[HSE06] MgAgAlTe3 (#8): average distance from the Al site to its 4 nearest neighbors = 2.648 Å
[PBEsol] Sr2HgPAs (#36): bulk modulus K = 47 GPa